Crystal	Space group	Case	Method	Remark	Result
Na3ScCl6	R3	on the lattice of Na3LuCl6	HLE17	doubtful	hole effective mass (harmonic mean over directions) 7.980 m₀
rhodochrosite (MnCO3)	R-3c	-1% uniaxial strain along [0001]	PBEsol	doubtful	hole effective mass (harmonic mean over directions) 3.102 m₀
orthorhombic Ca3YNP2	Immm, no. 71	in the Ca3LaNP2 lattice	TASK	-	hole effective mass (harmonic mean over directions) 0.433 m₀
monoclinic SiO2	Cc, no. 9	[010], [001] shear strain component = +3%	HLE17	doubtful	hole effective mass (harmonic mean over directions) 2.479 m₀
monoclinic MgSnSi2O7	C2, no. 5	-	mBJ	doubtful	hole effective mass (harmonic mean over directions) 3.382 m₀
trigonal KNaPH	P3m1, no. 156	uniaxial [11-20] strain of +3%	BEEF-vdW	-	hole effective mass (harmonic mean over directions) 1.190 m₀; total energy per atom referenced to zero strain 2.178 meV/atom; uniaxial stress (+ tensile, − compressive) 1.017 GPa
CaCd2S3	C2/m	-	LDA	-	hole effective mass (harmonic mean over directions) 0.466 m₀
tetragonal K2TaSBr5	I4mm, no. 107	-	r2SCAN	doubtful	hole effective mass (harmonic mean over directions) 1.207 m₀
trigonal potassium cadmium indium chloride KCdInCl6	P312, no. 149	-	PBEsol	doubtful	hole effective mass (harmonic mean over directions) 5.327 m₀
orthorhombic Ga4AlP3Sb2	Imm2, no. 44	-	LDA	-	hole effective mass (harmonic mean over directions) 0.132 m₀
monoclinic C3H9ClSn	P21/m, no. 11	-	r2SCAN+D3(BJ)-ATM	doubtful	hole effective mass (harmonic mean over directions) 3.230 m₀
monoclinic C7H8N4Te	P21, no. 4	-	rVV10	doubtful: the cell isn't fully relaxed	hole effective mass (harmonic mean over directions) 4.295 m₀